Computed values

| Compound | Space group | Method | Remark | Enthalpy of mixing ΔH$_{mix}$ from the I4/mmm end members Zr$_3$Te$_2$ and Ti$_3$Te$_2$ [meV/atom] |
|---|---|---|---|---|
| orthorhombic Te$_4$Ti$_3$Zr$_3$ | Amm2, orthorhombic | optB88-vdW | doubtful: it includes the strain energy of another functional's geometry | 31.84 |
| orthorhombic Te$_2$TiZr$_2$ | Cmcm, orthorhombic | optB88-vdW | doubtful: it includes the strain energy of another functional's geometry | 31.55 |
| orthorhombic Te$_4$Ti$_5$Zr | Cmmm, orthorhombic | optB88-vdW | doubtful: it includes the strain energy of another functional's geometry | 16.52 |